[PET-OMat-S (machine-learned potential)] InAlBP3 (#31): mean atomic volume = 18.9 Å^3/atom
[DFT (PBEsol)] Ca2PbBr6(10-10) (#162), film 12.6 angstroms in thickness: computed lowest direct band-gap energy E_dir = 3.642 eV
[r2SCAN meta-GGA] Ba2Au6ZnGa (#166), Cd-for-Ga substitution (Cd(Ga)), on 1 of 4 sublattice sites: length of lattice vector a = 6.958 angstrom, c-axis lattice parameter = 17.70 angstrom, average bond length at the dopant site (6 nearest neighbors) = 2.648 angstrom, change in cell volume per atom = 1.441 %
[TPSSh] geikielite (magnesium titanium trioxide), Na-for-Ti substitution (Na(Ti)), on 1 of 8 sublattice sites: computed largest energy gap near the Fermi level = 2.444 eV, computed electronic gap between occupied and empty levels = 1.750 eV, M_tot per cell = 3 μB, maximum atom-resolved spin moment = 0.583 μB [lab value: undoped MgTiO3 (R-3): band gap = 3.7 eV (298 K)]